Computed values

| compound | space group | case | method | remark | result |
|---|---|---|---|---|---|
| wurtzite GaN | P6$_{3}$mc, no. 186 | Sb$_{\mathrm{Ga}}$, N↑ − N↓ equivalent to 0 μB at q = +2 and 1 μB at q = +1 | HISS | such barriers missed their lab check, and real ones can be far lower | E$_{b}$,p (classical, CC diagram, q = +1 before capture) 1.15 eV |
| clean (110) surface of molybdenum | - | inhibitor layer of ethanol (bound by EtOH → C2H5O* + ½ H2), supercell area of 1.54 nm² | r²SCAN+rVV10 | this method missed its lab check on layers' densities and losses | differential reaction energy per molecule between coverages of 5.2 and 5.9 nm⁻² -0.74 eV; differential reaction energy per molecule between coverages of 5.9 and 6.5 nm⁻² -0.49 eV |
| zinc-blende GaAs | F-43m | P on As's site next to a vacancy of As, in the lowest form on its migration path | r2SCAN meta-GGA | a rival form or path lies close; this method missed its lab check | relaxation volume at charge +1, Fermi level at the top of the valence band -12.4 Å^3; relaxation volume ΔV$_{rel}$ of the +1 charge state, Fermi energy at the conduction band edge 5.3 Å^3 |
| Pd$_{2}$Ta | Immm, no. 71 | - | RPBE | not checked against measurements | squared Drude plasma frequency (ħω_p)² along a 36.7 eV²; squared Drude plasma frequency (ħω_p)² along b 32.2 eV²; squared Drude plasma frequency (ħω_p)² along c 13.3 eV² |
| beta-Ga$_{2}$O$_{3}$ | - | Se$_{\mathrm{O}}$, 4i lattice site, nearest-neighbour shell of 3 Ga atoms, mean separation 1.91 Å | r²SCAN with HSE06 band edges | an unsure finite-size correction; the host's gap may be too narrow | (4+/2+) level relative to the valence band maximum 1.19 eV; (4+/2+) level's depth below the conduction band minimum 3.00 eV |
| the aqueous cleavage of the Si-N bond of Si(OH)3-NHSiH3 (a cluster model of silicon nitride) by OH⁻ with N(CH3)4⁺ | - | 3 further explicit waters, etchant at 1 mol/L, its parts already together, associative path | PBE0-D3(BJ)/SMD//B3LYP-D4 | this method missed its lab check; ωB97M-V's Si-N barriers are far below those from measured etch rates | maximum Gibbs energy rise from the reactants or any minimum to a later transition state at 25 °C 62.2 kJ mol⁻¹; log10 k (Eyring, per bond, k in s⁻¹, 25 °C, 1 M preassociated etchant) 1.9 |
| gas-phase reaction HfCl4 + Si(NH2)4 → Hf(NHSi(NH2)3)Cl3 + HCl | - | second reactant: a molecular model of an amino group; surface modeled: silicon nitride | ωB97X-D3(BJ) | - | H-Cl distance (new bond, second product) 1.28 angstrom; BO_Mayer(H–Cl) of the new bond in product 2 0.99 |
| sinoite (Si$_{2}$N$_{2}$O) | - | Zn$_{\mathrm{Si}}$, in the q = -2 charge state | r2SCAN meta-GGA | such values missed their lab check | initial-state ΔBE(O 1s) vs. defect-free crystal (single atom at r = 1.9 Å from defect center) -3.06 eV; initial-state ΔBE(N 1s) vs. defect-free crystal (single atom at r = 1.9 Å from defect center) -2.64 eV; N 1s binding-energy shift from the defect-free crystal in the initial-state approximation (average of 2 atoms 2.0 Å from the defect center) -2.65 eV; N 1s binding-energy shift from the defect-free crystal in the initial-state approximation (average of 2 atoms 3.2 Å from the defect center) -1.38 eV; initial-state ΔBE(O 1s) vs. defect-free crystal (single atom at r = 3.4 Å from defect center) -1.32 eV; initial-state ΔBE(N 1s) vs. defect-free crystal (single atom at r = 3.6 Å from defect center) -1.29 eV |
| bare TiN(100) | - | reaction [C4H9N]H* + Ru(EtCp)2 → [C4H9N]Ru(EtCp)* + EtCpH (Ru(EtCp)2 = bis(ethylcyclopentadienyl)ruthenium) at a full inhibitor layer of butylamine (bound by BuNH2 → C4H10N* + ½ H2; 5.6 per nm²), 1.78 nm² cell, gas at 10 Pa | transition-state theory on optB88-vdW//r²SCAN+rVV10 | not checked against measurements; a structure isn't fully relaxed; from a constrained structure, not a true saddle; its electronic state is in doubt; with estimated vibrations | log10 k$_{fwd}$ (k$_{fwd}$ in s⁻¹, adsorbed reactant) at 250 °C -57.0 |
| am-InGaZnO$_{4}$ | - | In atom (bonded to 6 O and 1 H; to 6 O without the defect; 2.25 Å from the defect) at an O vacancy holding one H (charge +1; as H on metal; the missing O was bonded to 1 In, 1 Ga and 2 Zn; nearest metals Ga at 2.0 Å, Zn at 2.2 Å, Zn at 2.4 Å, In at 3.0 Å and Ga at 3.1 Å) | HSE06 on r²SCAN geometries | such values missed their lab check, which had only other elements; a learned potential made the glass | quadrupole coupling constant C_Q of ¹¹⁵In 155 MHz |
| O/Ru(0001) | - | oxygen coverage of 1.7 nm⁻², most stable position | rev-vdW-DF2 | - | vibrational wavenumber of O in the frozen host (lowest of its three modes) 380 cm-1; second lowest of the three O normal-mode frequencies in a rigid host 385 cm-1; vibrational wavenumber of O in the frozen host (highest of its three modes) 474 cm-1 |
| zinc-blende InSb | F$\bar{4}$3m, no. 216 | Cu$_{\mathrm{In}}$ | r²SCAN+rVV10 | the spin is unsure | N$_{unpaired}$ (q = -1) 1; N$_{unpaired}$ (q = -2) 0.0; local magnetic moment on the Cu atom in charge state -1, within its PAW sphere 0.07 μ_B |
| slab model of the monoclinic ZrO$_{2}$ ($\bar{1}$11) surface (P21/c, free-standing, 5 cation layers) | - | 4 × (O → 2 F) per face per cell, cell area 44 Å² | one-shot HSE06 on r²SCAN+rVV10 orbitals and geometries | not checked against measurements | γ$_{surf}$ (mean of both faces, relative to the crystal and free HF and H2O at 0 K) -1.01 J/m2; total energy referenced to the monoclinic (P21/c) bulk crystal and isolated HF and H$_{2}$O at T = 0 K -281.0 meV per cation; ΔE per O → 2 F exchange vs. the bare slab (HF in, H$_{2}$O out, negative if favorable) -1.425 eV; ionization potential change ΔI compared with the bare slab (bulk valence band top to vacuum level, both faces averaged) 2.60 eV |
| NiCl2(10-14) with one added NiCl2 unit | - | reaction Ni* + 2 Cl* + CH4(g) → NiCl(CH3)(g) + HCl(g) at the added Ni atom (originally bonded to 4 Cl), 1.44 nm² cell | r²SCAN+rVV10 | this method missed its lab check on which materials etch | overall reaction energy, normalised to the number of atoms removed 3.34 eV |
| slab model of the monoclinic HfO$_{2}$ (001) surface (P21/c, free-standing, 3 cation layers) | - | clean slab | r²SCAN+rVV10 | not checked against measurements; it may have no barrier to the lower form; only metastable | mean cation q$_{Bader}$ (cation layer 1 from the higher-E$_{vac}$ face) 2.59 e; mean cation q$_{Bader}$ (cation layer 2 from the higher-E$_{vac}$ face) 2.65 e; mean cation q$_{Bader}$ (cation layer 3 from the higher-E$_{vac}$ face) 2.57 e |
| Si-O bond-breaking step in wet etching of SiO$_{2}$ (modeled by the Si(OSiH$_{3}$)$_{2}$(OH)-OSiH$_{3}$ cluster) by liquid water | - | associative route in pure H₂O, 3 explicit waters in addition to the reactants | ωB97M-V/C-PCM//B3LYP-D4 | this method missed its lab check | ΔG of the reactant complex vs. separated reactants (25 °C) 21.3 kJ mol⁻¹; ΔG of TS1 for Si-O bond formation at 25 °C with respect to the separate reactants 56.2 kJ mol⁻¹; relative free energy ΔG of the adduct IM1 at 25 °C (separated reactants taken as zero) 54.8 kJ mol⁻¹; free energy of intermediate 2 (an adduct) with respect to the isolated reactants at 25 °C 89.0 kJ mol⁻¹; Gibbs free energy of the third intermediate (adduct) relative to the separated reactants at 25 °C 70.7 kJ mol⁻¹; G(TS4) − G(separated reactants) for Si-O cleavage at 25 °C 75.6 kJ mol⁻¹ |
| interstitial F in amorphous In2O3 | - | at a site where it rests at charge -1 as a fluoride ion, with F bonded to In at 2.29 Å, In at 2.31 Å, In at 2.35 Å, Fermi level at the conduction band minimum, against ½F2 | HSE06 hybrid DFT | a learned potential made the glass; not checked against measurements; one site in one model | energy of formation for charge state -1 -2.85 eV |
| otherwise H-terminated Si(001)-(2×1) | - | reaction GeH4(g) → GeH3* + H* (dissociative adsorption) at the two atoms of one dimer (bare Ge and bare Ge), surface supercell of 2.36 nm² | r²SCAN+rVV10 | - | bond distance of the new Ge-Ge bond in the product state 2.42 angstrom; H-Ge bond length of the newly formed bond in the product 1.54 angstrom |
| gaseous Te(SH)2 | - | name: bis(sulfanyl)tellurium | ωB97M-V//ωB97X-D3(BJ) | - | energy change of the cation on relaxation from the neutral geometry -0.46 eV |
| the aqueous cleavage of the Ge-O bond of GeCl(OH)2-OGeH3 (a cluster model of GeO2) by HF | - | 3 further explicit waters, etchant at 1 mol/L, associative path | ωB97M-V/C-PCM//B3LYP-D4 | this method missed its lab check | ΔG of the product complex vs. separated reactants (25 °C) 7.7 kJ mol⁻¹ |
| TiN(001)/m-HfO$_{2}$(010)/TiN(001) stack | - | O atom (bonded to 3 Hf at 2.08 to 2.23 Å; 2.3 Å from the defect's centre; 3.6 Å into the monoclinic HfO2(010) from the electrode's outer plane) at H on O's site (1.8 Å into the monoclinic HfO2(010) from the electrode's outer plane) in a stack | LAK ΔSCF on r²SCAN geometries | atoms' shifts narrowly missed their lab check; one small model of the interface; the stack has a lower, rebuilt form | change in the same atom's O 1s binding energy on introducing the defect 0.81 eV |
| Ni migration along the Σ5 (310)[001] symmetric tilt grain boundary in fcc Al | - | - | r2SCAN meta-GGA | this method missed its lab check | diffusion activation energy along [001], including any defect formation 1.01 eV; diffusion activation energy along [1$\bar{3}$0], including any defect formation 1.62 eV; change in diffusion activation energy from bulk to boundary (direction of lowest activation energy) -0.74 eV; Q$_{gb}$ − Q$_{v}$ + E$_{seg}$ (minimum over directions, E$_{seg}$ < 0 for segregation) -1.66 eV |
| Mn interstitial within a freestanding 2H-WSe$_{2}$ monolayer | - | - | HSE06 hybrid DFT | - | thermodynamically stable charge state with the Fermi level at mid-gap 0.00 e; most positive stable charge state 1 e; minimum stable defect charge q$_{min}$ -1 e |
| Si-Ge bond-breaking step in wet etching of SiGe (modeled by the Si(GeH$_{3}$)(OH)$_{2}$-GeH$_{3}$ cluster) by liquid water | - | associative route in pure H₂O, 3 explicit waters in addition to the reactants | ωB97M-V/C-PCM//B3LYP-D4 | this method missed its lab check; ωB97M-V's barriers for Ge and SiGe are far above those from measured etch rates | maximum Gibbs energy rise from the reactants or any minimum to a later transition state at 25 °C 81.4 kJ mol⁻¹; base-10 logarithm of the per-bond Eyring rate (s⁻¹) in neat water at 25 °C -1.5 |
| wurtzite AlN with 8.33% Zn and 8.33% Sn on the cation sublattice | - | no applied stress, one SQS realization with cell contents Al$_{40}$Zn$_{4}$Sn$_{4}$N$_{48}$, uniformly poled (one domain) | DFT-LDA | not checked against measurements | second-order elastic constant C11 364 GPa; second-order elastic constant C12 139 GPa; second-order elastic constant C13 112 GPa; second-order elastic constant C33 346 GPa; second-order elastic constant C44 101 GPa |
| the V vacancy on Si/V-terminated C40 VSi2(0001) | - | ideal cut | DFT (PBEsol) | the same calculation in r2SCAN missed its lab check on pure metals' adatoms; a lower path may exist; uses lower magnetic states in which it wasn't relaxed; this ideal face wouldn't be stable in equilibrium; the path runs obliquely to this direction | diffusion barrier along the slower of two orthogonal surface directions 2.62 eV; activation energy for migration along the faster of two orthogonal surface axes 2.62 eV |
| the gas-phase dissociative electron attachment e⁻ + As(OH) → As + OH⁻ | - | - | ωB97M-V//ωB97X-D3(BJ) | not checked against measurements | thermochemical threshold at 0 K 1.53 eV |
| GaSb | F-43m | N on Sb's site at the coherent twin boundary on (111), a rotation twin, charge 0 | PBEsol on r²SCAN geometries | not checked against measurements | segregation energy at the site closest to the fault plane (negative = bound) 0.003 eV; E$_{seg}$ at the most stable site near the fault, negative for binding -0.002 eV |
| zircon-type ZrSiO$_{4}$ | - | P$_{\mathrm{Si}}$–V$_{\mathrm{Zr}}$ pair, charge state -3, C_2v symmetry | HSE06 at r²SCAN's lattice | - | interatomic distance d_P–O from the defect P, averaged over 2 adjacent O atoms 1.498 angstrom |
| amorphous Si3N4 with 4.3 NH2 and 4.3 NH per nm² | - | reaction N-H* + Hf(NMe2)4 → N-Hf(NMe2)3* + HNMe2 (Hf(NMe2)4 = tetrakis(dimethylamido)hafnium) at a full inhibitor layer of 1,2,4-triazole (bound by triazole + NH2* → C2H2N3* + NH3; 3.4 per nm²), less one molecule per cell,, 1.16 nm² cell, gas at 10 Pa | transition-state theory on r²SCAN+rVV10 | not checked against measurements; its edge-sharing tetrahedra may be unusually reactive; one patch of a glass that a learned potential made; the slab has a lower form; with estimated vibrations | log10 of the net rate per site in s⁻¹ at 150 °C, ignoring competing reactions -4.4; log10 of the net rate per site in s⁻¹ at 250 °C, ignoring competing reactions -4.8; log10 of the net rate per site in s⁻¹ at 350 °C, ignoring competing reactions -5.0 |
| monoclinic (P21/c) HfO2 with La on 12.5% of the cation sites and W on 6.25% of the cation sites | - | stress-free, one quasi-random Hf26La4W2O64 cell | HSE06 hybrid DFT | not checked against measurements; the monoclinic phase is strongly distorted | average high-frequency dielectric constant ε$_{∞}$ 4.29 |
| (2×1)-reconstructed Si(001) with one substitutional C opposite the first atom in the same dimer and H coverage outside the active site | - | reaction Cl* + H* → HCl(g) (recombinative desorption) at neighbouring atoms of two dimers in one row (Si-Cl and Si-H), surface supercell of 2.36 nm² | RPBE//r²SCAN+rVV10 | not checked against measurements; a state with two lone dangling bonds may have a lower, spin-polarized form | ΔE$_{rxn}$ (separated products) 2.87 eV; reaction energy to the adsorbed products, before desorption 2.85 eV; E$_{des}$ (product) 0.02 eV |